DFT results

Calculations on an O atom (bonded to 1 In, 1 Ga and 1 Zn; 1.59 Å from the defect) at an O vacancy holding two H (charge +2; as one H on metal and a hydroxyl; the missing O was bonded to 2 In, 1 Ga and 1 Zn; nearest metals Ga at 2.0 Å, In at 2.2 Å, Zn at 2.5 Å, In at 2.5 Å and Zn at 3.2 Å) in amorphous form of InGaZnO₄ with r²SCAN (remark: not checked against measurements; a learned potential made the glass; without the cell's charged background, about 0.2 eV higher per unit of positive charge; with the core hole its sign may differ) yield an initial-state ΔBE(O 1s) vs. the O mean in the defect-free film of 0.20 eV and an O 1s binding energy shift without final-state effects, relative to the same atom in the absence of the defect of 0.53 eV.